Computed values

Crystal & Symmetry & Theory & Cell volume per atom [Å³ per atom] \\
\hline
GaAlNi8La2 & P-6m2 & PBEsol & 14.4 \\